Calculated properties

compound  space group  method  result  lab value
cubic KBaTa2O6  Fm-3m  r²SCAN  calculated density 7.97 g cm⁻³; formation energy with respect to competing phases 1 meV/atom; cohesive energy 6.65 eV per atom; DOS at E_F 0.18 per eV per atom  -
tetragonal lead diselenide (PbSe2)  I4/mcm  r²SCAN  calculated density 7.41 g cm⁻³; formation energy with respect to competing phases 43 meV/atom; cohesive energy 3.03 eV per atom  -
RbBiO3  Pm-3m  r²SCAN  calculated density 7.43 g cm⁻³; formation energy with respect to competing phases 86 meV/atom; cohesive energy 3.49 eV per atom; DOS at E_F 0.45 per eV per atom  -
cubic LiRhCuSb  F-43m  r2SCAN+rVV10  calculated density 8.45 g cm⁻³; formation energy with respect to competing phases 161 meV/atom; cohesive energy 3.88 eV per atom; DOS at E_F 0.43 per eV per atom  -
tetragonal Y2BiI  P4/mmm  r²SCAN  calculated density 6.97 g cm⁻³; formation energy with respect to competing phases 250 meV/atom; cohesive energy 3.83 eV per atom; DOS at E_F 0.58 per eV per atom  -
LiMg2AgIn2  Pmma  r²SCAN  calculated density 5.43 g cm⁻³; cohesive energy 2.28 eV per atom; DOS at E_F 0.334 per eV per atom  -
tetragonal CeNiBN  P4/nmm  r²SCAN  calculated density 7.68 g cm⁻³; formation energy with respect to competing phases -16 meV/atom; cohesive energy 6.01 eV per atom; DOS at E_F 0.54 per eV per atom  -
arsenopyrite-type FeAsTe  -  r²SCAN  calculated density 7.94 g cm⁻³; formation energy with respect to competing phases 111 meV/atom; cohesive energy 3.27 eV per atom; DOS at E_F 0.04 per eV per atom  density = 7.98 g/cm³ (arsenopyrite type, 298 K, X-ray density)
orthorhombic PdPt2Tl3  Cmmm  r2SCAN+rVV10  calculated density 14.36 g cm⁻³; formation energy with respect to competing phases 8 meV/atom; cohesive energy 4.14 eV per atom; DOS at E_F 0.33 per eV per atom  -
monoclinic Tl3AgTe2  P2_1/c  r2SCAN+rVV10  calculated density 8.84 g cm⁻³; formation energy with respect to competing phases -1 meV/atom; cohesive energy 2.83 eV per atom  -
rhombohedral Sn4SbAsTe4  R-3m  r²SCAN  calculated density 6.38 g cm⁻³; cohesive energy 2.91 eV per atom; DOS at E_F 0.049 per eV per atom  -
monoclinic K2Nb4O11  Cm  r²SCAN  calculated density 4.29 g cm⁻³; cohesive energy 6.23 eV per atom  -
monoclinic AgHgGaSe3  Cc  r2SCAN+rVV10  calculated density 6.55 g cm⁻³; formation energy with respect to competing phases 21 meV/atom; cohesive energy 2.92 eV per atom  -
NiRuIr2  I4/mmm  r²SCAN  calculated density 17.11 g cm⁻³; formation energy with respect to competing phases 64 meV/atom; cohesive energy 6.27 eV per atom; DOS at E_F 1.06 per eV per atom  -
Ag4TeSeS6  Cm  r²SCAN  calculated density 4.99 g cm⁻³; formation energy with respect to competing phases 52 meV/atom; cohesive energy 2.87 eV per atom  -
HgMoO4  Pmn21  r2SCAN+D4  calculated density 6.47 g cm⁻³  -
AcAlGe2  P-3m1  r²SCAN  calculated density 6.72 g cm⁻³; formation energy with respect to competing phases 7 meV/atom; cohesive energy 4.29 eV per atom; DOS at E_F 0.35 per eV per atom  -
rock-salt lanthanum phosphide  -  PBEsol  calculated density 5.28 g cm⁻³; DOS at E_F 0.08 per eV per atom  density = 5.157 g/cm³ (X-ray)
monoclinic Li4Ni3Ti2O9  C2/m  r2SCAN+U  calculated density 4.67 g cm⁻³; formation energy with respect to competing phases 22 meV/atom  -
rhombohedral lithium trifluoroberyllate (LiBeF3)  R3c  r2SCAN+rVV10  calculated density 1.95 g cm⁻³; formation energy with respect to competing phases 53 meV/atom; cohesive energy 4.99 eV per atom  -
monoclinic Hg3PClF5  Cm  r2SCAN+rVV10  calculated density 7.17 g cm⁻³; formation energy with respect to competing phases 66 meV/atom; cohesive energy 2.93 eV per atom; DOS at E_F 0.07 per eV per atom  -
RhPb7  R-3  r²SCAN  calculated density 11.09 g cm⁻³; formation energy with respect to competing phases 65 meV/atom; cohesive energy 3.14 eV per atom; DOS at E_F 0.52 per eV per atom  -
cubic Sc2TcAl  Fm-3m  PBE  calculated density 4.92 g cm⁻³; formation energy with respect to competing phases 7 meV/atom; cohesive energy 5.00 eV per atom; DOS at E_F 0.54 per eV per atom  -
orthorhombic Sr2Pd2Cd  Immm  r²SCAN  calculated density 6.54 g cm⁻³; formation energy with respect to competing phases -6 meV/atom; cohesive energy 3.18 eV per atom; DOS at E_F 0.45 per eV per atom  -
monoclinic KBr2Cl  C2/m  r2SCAN+rVV10  calculated density 2.87 g cm⁻³; cohesive energy 2.42 eV per atom  -
orthorhombic tin(II) bromide (SnBr2)  Pnma  rev-vdW-DF2  calculated density 5.04 g cm⁻³  density = 4.92 g/cm³
hexagonal LiPt3B  P-62m  r²SCAN  calculated density 14.54 g cm⁻³; formation energy with respect to competing phases -63 meV/atom; cohesive energy 5.52 eV per atom; DOS at E_F 0.32 per eV per atom  -
trigonal Cs2Ag3Cl  P-3m1  vdW-DF-cx  calculated density 5.04 g cm⁻³; DOS at E_F 0.28 per eV per atom  -
half-Heusler TiPdSn  F-43m  r2SCAN+rVV10  calculated density 7.80 g cm⁻³; formation energy with respect to competing phases -83 meV/atom; cohesive energy 4.92 eV per atom  -
triclinic K4Ge2SiTe6  P1  r²SCAN  calculated density 3.94 g cm⁻³; formation energy with respect to competing phases 21 meV/atom; cohesive energy 2.98 eV per atom  -
tetragonal calcium thiocyanate (Ca(SCN)2)  P4_2/nmc  r2SCAN+rVV10  calculated density 2.05 g cm⁻³; cohesive energy 5.22 eV per atom  -
orthorhombic Cs2NiP2  Cmcm  r2SCAN+rVV10  calculated density 4.41 g cm⁻³; formation energy with respect to competing phases -39 meV/atom; cohesive energy 3.32 eV per atom  -